Simulation summary

When the (100) surface of VCoSi in Pnma (11.8 Å film) is calculated with DFT (PBE), the near-Fermi-level density of states (DOS, window half-width ≈ 0.2 eV) is 0.719 states/eV per atom.
When the ordered In0.2Ga0.4Al0.4As (010) surface in Cm, monoclinic (6.2 Å thick film) is calculated with PET-MAD-S 1.6+D3(BJ) (machine-learned potential), the γ_surf is 0.90 J/m2.
When the (110) surface of alpha-CsCl in Pm-3m (11.2 Å film) is calculated with PBE+D4, the IP is 5.38 eV. Experiment gives CsCl (Pm-3m) an ionisation energy of 7.71 eV (photoelectric threshold).
When CuCo in P-6m2, hexagonal is calculated with MEAM (force field), the lowest Γ-point phonon frequency excluding acoustic modes (imaginary reported as negative) is 128.6 1/cm.